DFT results

Q: What does r2SCAN + Boltzmann transport with a constant mean free path give for Li2Sb (P-62c, No. 190) (r2SCAN structure) (remark: this method missed its lab check; may not be converged; so anisotropic that a polycrystal's value can lie far from the mean)?
A: The apparent carrier conc. n_Hall at 295 K (from magnitude of avg. RH) is 0.833 ×10²² cm⁻³ and the μ_Hall/ℓ (T = 295 K, MFP ℓ in nm) is 1.32 cm²/Vs.

Task: estimate the r2SCAN + spin-orbit coupling + Boltzmann transport with a constant mean free path result for LaPd2In (P6_3/mmc, No. 194) (r2SCAN structure) (remark: the same calculation in r2SCAN missed its lab check).
Answer: apparent carrier conc. n_Hall at 295 K (from magnitude of avg. RH) 2.57 ×10²² cm⁻³ and μ_Hall/ℓ (T = 295 K, MFP ℓ in nm) 1.68 cm²/Vs

Task: estimate the HSE06 + Boltzmann transport with a constant mean free path result for SrAu2Ge2 (I4/mmm, No. 139) (r2SCAN structure) (remark: the same calculation in r2SCAN missed its lab check).
Answer: apparent carrier conc. n_Hall at 295 K (from magnitude of avg. RH) 11.1 ×10²² cm⁻³ and μ_Hall/ℓ (T = 295 K, MFP ℓ in nm) 0.387 cm²/Vs

Task: estimate the r2SCAN + spin-orbit coupling + Boltzmann transport with a constant mean free path result for TaBe2 (Fd-3m, No. 227) (r2SCAN structure) (remark: the same calculation in r2SCAN missed its lab check; the mean Hall coefficient's sign depends on the scattering that is assumed).
Answer: apparent carrier conc. n_Hall at 295 K (from magnitude of avg. RH) 5.49 ×10²² cm⁻³ and μ_Hall/ℓ (T = 295 K, MFP ℓ in nm) 0.694 cm²/Vs